[r2SCAN+rVV10] glassy SiO_x at x = 1.5 (Si44O66 structural model), one HF molecule, most favorable site in one cell, center to nearest glass atom 2.42 Å before insertion, shortest contact after insertion 1.48 Å for H–O, no thermal motion (remark: the glass is a bond-switching model): net Bader charge on the molecule = -0.06 e, molecular bond distance d_mol = 0.984 Å, largest single-atom displacement of the glass network = 0.06 Å, strain energy stored in the glass = 0.10 eV
[r2SCAN+rVV10] glassy GeS2, one HF molecule, at the saddle point of the hop through one cell's limiting aperture, centered 3.3 Å from the closest atom of the undeformed glass, nearest contact H–S 2.70 Å (remark: a learned potential made the glass): net Bader charge on the molecule = -0.04 e, molecular bond distance d_mol = 0.936 Å, largest single-atom displacement of the glass network = 0.08 Å, strain energy stored in the glass = 0.01 eV
[r2SCAN+rVV10] Si-rich hydrogenated amorphous silicon nitride (a-SiN:H, 13 at.% H, Si52N56H16 supercell), one H2 molecule, energetically preferred site in one glass model, centered 2.18 Å from the nearest atom of the unperturbed network, closest approach H–H at 2.05 Å, guest at rest (remark: the glass is a bond-switching model): net Bader charge on the molecule = -0.01 e, molecular bond distance d_mol = 0.748 Å, largest single-atom displacement of the glass network = 0.04 Å, strain energy stored in the glass = 0.00 eV
[r2SCAN+rVV10] Si36O75H6 model of amorphous SiO2 with a 1:6 OH-to-Si ratio, one Cl2 molecule, at the saddle point of the hop through one cell's limiting aperture, centered 0.73 Å from the closest atom of the undeformed glass, nearest contact Cl–H 2.31 Å (remark: the glass is a bond-switching model): net Bader charge on the molecule = 0.02 e, molecular bond distance d_mol = 1.974 Å, largest single-atom displacement of the glass network = 3.21 Å, strain energy stored in the glass = 0.95 eV
[r2SCAN+rVV10] glassy Zr2Al2O7, one N2 molecule, at the saddle point of the hop through one cell's limiting aperture, centered 1.51 Å from the closest atom of the undeformed glass, nearest contact N–O 2.17 Å (remark: a learned potential made the glass; bonds of the glass change; for the intact gas, which may also react with the glass; the gas is partly an ion, which semilocal DFT favours; a lower path may be missing): net Bader charge on the molecule = -0.31 e, molecular bond distance d_mol = 1.125 Å, largest single-atom displacement of the glass network = 0.93 Å, strain energy stored in the glass = 3.04 eV